Calculated properties

Crystal	Case	Functional	Remark	Initial-state O 1s binding energy relative to the average for oxygen in the defect-free film [eV]	Initial-state O 1s core-level shift (CLS) from the same atom's binding energy in the pristine structure [eV]
a-InGaZnO (In:Ga:Zn = 1:4:1)	O atom (bonded to 4 Ga; to 3 Ga without the defect; 2.08 Å from the defect) at an O vacancy (charge +2; the missing O was bonded to 3 Ga; nearest metals Ga at 1.8 Å, Ga at 2.1 Å, Ga at 2.3 Å, In at 2.8 Å and Ga at 3.3 Å)	r2SCAN	not checked against measurements; a learned potential made the glass; includes a lasting rearrangement of the glass; without the cell's charged background, about 0.2 eV higher per unit of positive charge; with the core hole its sign may differ	0.23	0.78
non-crystalline Ga2O3	O atom (bonded to 3 Ga; 2.69 Å from the defect) at an O vacancy holding one H (charge -1; as H on metal; the missing O was bonded to 3 Ga; nearest metals Ga at 1.3 Å, Ga at 1.8 Å, Ga at 2.5 Å, Ga at 3.0 Å and Ga at 3.1 Å)	r2SCAN	not checked against measurements; a learned potential made the glass; metals trap two of the electrons, and in HSE06 such forms are almost never as stable as charge +1; without the cell's charged background, about 0.2 eV higher per unit of positive charge; with the core hole its sign may differ	0.60	0.34